Simulation summary

compound; system; method; remark; binding energy against the free atom (positive if bound) [eV]
single Au adatom on hydroxylated monoclinic HfO2(-111), with 2.3 terminal OH and 2.3 bridging OH per nm²; without surface reaction; r2SCAN+rVV10; this method missed its lab check; 1.28
a single Mn adatom on bare tetragonal W2N(001), of the β-Mo2N type; including any reaction with the surface; RPBE; "the same calculation in r2SCAN+rVV10 missed its lab check; it reacts with the surface, and a lower structure may well be missing; the surface is metastable, as it has a lower form"; 3.41
a single Ni adatom on bare CoSi2(111), ending in a Si-Co-Si trilayer; unreacted with the surface; RPBE; the same calculation in r2SCAN+rVV10 missed its lab check; 5.02
single Re adatom on a MoSe2 monolayer; without surface reaction; r2SCAN+rVV10; "this method missed its lab check; rests on an intact structure that is metastable against reacting with the surface"; 1.29
isolated Nb adatom on the bare AlN(10-10) surface; without surface reaction; rev-vdW-DF2; "the same calculation in r2SCAN+rVV10 missed its lab check; the program warned about an electronic state"; 4.18
lone Nb adatom on TiN(111) with O filling all the sites that the next N layer would occupy; without surface reaction; DFT-PBEsol; "the same calculation in r2SCAN+rVV10 missed its lab check; the program warned about an electronic state; an idealized termination"; 6.11
a single Mo adatom on bare IrO2(110); unreacted with the surface; RPBE; "the same calculation in r2SCAN+rVV10 missed its lab check; may include a change of the surface itself; rests on an intact structure that is metastable against reacting with the surface; the thin slab distorts"; 4.32
single Mg adatom on Ru(0001), with a quarter layer of O in hcp hollows (2×2); without surface reaction; DFT-PBEsol; the same calculation in r2SCAN+rVV10 missed its lab check; 2.36
single Mo adatom on bare hexagonal La2O3(0001); without surface reaction; r2SCAN+rVV10; this method missed its lab check; 0.81
single Pd adatom on a free monolayer of MoS2, with one top S in 16 missing; without surface reaction; DFT-PBEsol; the same calculation in r2SCAN+rVV10 missed its lab check; 4.58
lone Fe atom adsorbed on H-covered Si(100)-2×1 (two H per dimer, one on each Si atom); adsorbate–surface reactions permitted; r2SCAN+rVV10; "this method missed its lab check; an atom lies within the surface; it reacts with the surface, and a lower structure may well be missing"; 3.21
Mg monomer on Pt(111); without surface reaction; r2SCAN+rVV10; "this method missed its lab check; the program warned about an electronic state"; 3.51